Calculated properties

formula	system	theory	remark	result
amorphous Si3N4 with F and NH surface densities of 4.3 and 4.3 nm⁻², respectively	etch step (*N)2SiF2 + H(g) → (*N)SiF2• + *NH (H• breaking the Si-N back bond, from the N side; once the site has reacted with 1 HF), starting coordination of one Si at the site: 2 F at 1.58, 1.58 Å + 2 N at 1.72, 1.74 Å, scissile bond 1.74 Å, A_cell = 1.16 nm²	transition-state theory on rev-vdW-DF2//r2SCAN+rVV10	r2SCAN+rVV10 missed its lab check on barriers; a lower path may exist; its edge-sharing tetrahedra may be unusually reactive; one patch of a glass that a learned potential made; one site of one small amorphous model; semilocal DFT tends to lower or remove radicals' barriers; the surface is metastable, as it has a lower form	log10 of the rate of crossing the barrier in s⁻¹ (from the gas at 1 Torr, per free site, 25 °C) -11.1; log10 of the rate of crossing the barrier in s⁻¹ (from the gas at 1 Torr, per free site, 250 °C) -4.2; log10 of the rate of crossing the barrier in s⁻¹ (from the gas at 1 Torr, per free site, 600 °C) -0.5; log10 of the rate constant of crossing the barrier in s⁻¹ (from the adsorbed state, 25 °C) -6.2
α-cristobalite SiO2(101) with an F coverage of 4.9 nm⁻²	ligand transfer F* + PCl3 → Cl* + PFCl2, which hands Cl to a top Si atom (originally bonded to 3 O and 1 F), surface unit cell of 1.63 nm²	transition-state theory on HSE06-D3(BJ)//r2SCAN+rVV10	r2SCAN+rVV10 missed its lab check on barriers	log10 of the rate of crossing the barrier in s⁻¹ (from the gas at 1 Torr, per free site, 150 °C) -22.0; log10 of the rate of crossing the barrier in s⁻¹ (from the gas at 1 Torr, per free site, 250 °C) -17.6; log10 of the rate of crossing the barrier in s⁻¹ (from the gas at 1 Torr, per free site, 350 °C) -14.5; log10 of the rate constant of crossing the barrier in s⁻¹ (from the adsorbed state, 150 °C) -15.0; log10 of the rate constant of crossing the barrier in s⁻¹ (from the adsorbed state, 250 °C) -9.9; log10 of the rate constant of crossing the barrier in s⁻¹ (from the adsorbed state, 350 °C) -6.4
clean adatom-covered Ge(111)-(2×2) surface	reaction GeCl4(g) → GeCl3* + Cl* (dissociative adsorption; GeCl3 goes to the Ge rest atom and Cl to the Ge adatom) at an adatom and the nearest rest atom (bare Ge and bare Ge), surface cell area 1.66 nm²	transition-state theory on RPBE//r2SCAN+rVV10	r2SCAN+rVV10 missed its lab check on barriers; the saddle may be that of another motion	log10 of the rate of crossing the barrier in s⁻¹ (from the gas at 1 Torr, per free site, 400 °C) -3.2; log10 of the rate of crossing the barrier in s⁻¹ (from the gas at 1 Torr, per free site, 500 °C) -2.6
H-covered InN(000-1)	reaction NH2(g) + H* → NH3(g) (abstraction by a radical) at a surface N atom, H on three top atoms in four, 1.30 nm² cell	transition-state theory on RPBE//r2SCAN+rVV10	r2SCAN+rVV10 missed its lab check on barriers; the barrier may be largely the molecule's release from another site	log10 of the rate of crossing the barrier in s⁻¹ (from the gas at 1 Torr, per free site, 400 °C) 2.5; log10 of the rate of crossing the barrier in s⁻¹ (from the gas at 1 Torr, per free site, 550 °C) 2.7; log10 of the rate of crossing the barrier in s⁻¹ (from the gas at 1 Torr, per free site, 700 °C) 2.9